First-principles data

PbLuAgF6 [P-6]
functional: PBE0
calculated min. direct gap: 6.54 eV
crystallographic density Dx: 8.08 g/cm3

KZnInAs2 [I-4m2]
functional: HSEsol
calculated min. direct gap: 0.89 eV
crystallographic density Dx: 4.81 g/cm3

Rb4CO2(C2O4)2 [P2/m]
functional: HSE06
calculated min. direct gap: 4.82 eV

CsRa2Cl5 [I4/mcm]
functional: HSE06
calculated min. direct gap: 6.42 eV

Ba3InSe4Br [I4/mcm]
functional: HSE06
calculated min. direct gap: 3.30 eV

AgZnF5 [P-1]
functional: HSE06
calculated min. direct gap: 2.42 eV

Pt2InSe3 [R-3m]
functional: HSE06
calculated min. direct gap: 0.72 eV

NaMnO2 (sodium manganese dioxide) [Pmmn]
functional: r2SCAN+U
calculated min. direct gap: 2.09 eV

Cs2AgScBr6 [Fm-3m]
functional: HSE06
calculated min. direct gap: 4.30 eV

ZrSnF6 [Fm-3m]
functional: HSE06
calculated min. direct gap: 5.50 eV

Na2ZrF6 (sodium hexafluorozirconate) [P-31m]
functional: r2SCAN0
calculated min. direct gap: 10.79 eV
crystallographic density Dx: 3.40 g/cm3
signed distance to the hull of all other phases (positive above): 17 meV atom⁻¹

Rb(HF)F·H2O [Cc]
functional: r2SCAN+rVV10
calculated min. direct gap: 6.45 eV